HSE06 hybrid DFT predicts that interstitial oxygen near the interface between amorphous SiO2 and the underlying amorphous InGaZnO4 (1.7 Å into the amorphous InGaZnO4 from interface 2, bonded to 1 O at charge +2, bonded to 1 Ga + 1 In + 1 Zn at charge -2) (remark: one site in one model; this method missed its lab check; includes rebonding) has a vertical level above valence band of amorphous InGaZnO4 (charge +1 to 0) of 2.94 eV, a relaxation energy after the vertical transition (charge +1 to 0) of 1.91 eV, a vertical level above valence band of amorphous InGaZnO4 (charge 0 to +1) of 0.08 eV, a relaxation energy after the vertical transition (charge 0 to +1) of 0.95 eV and a mass-weighted displacement ΔQ between the charge states (+1/0) of 6.0 amu^½ Å.